Calculations on SiBr₃F (Pnma) with r2SCAN+D4 yield an average volume per atom of 31 A^3/atom.
Calculations on KCuMn₃Se₄ (Cmme) with r2SCAN yield a calculated direct gap E_g^dir of 1.35 eV.
Calculations on Ta₂NiC₂ (I4/mmm) with r2SCAN yield a density ρ of 13.05 g/cc, an energy above the lowest-energy combination of other phases of -35 meV per atom, an E_coh per atom of 7.74 eV/atom and a N(E_F) of 0.27 per eV per atom.
Calculations on L21 Fe₂VAl with r2SCAN yield a modulus of rigidity (G) of 163.9 GPa and a Young's modulus E of 400 GPa.